{"formula": "In-Ga-Zn oxide (amorphous, 5:1:6 metal atomic ratio)", "case": "O atom (bonded to 2 In and 2 Zn; 3.92 Å from the defect) at interstitial H (charge +1; as a hydroxyl; nearest metals Zn at 2.2 Å, Zn at 2.5 Å, In at 2.6 Å, In at 2.7 Å and Ga at 2.9 Å)", "xc": "HSE06 on r2SCAN geometries", "remark": "such values missed their lab check; a learned potential made the glass", "¹⁷O QCC (C_Q) [MHz]": -2.19}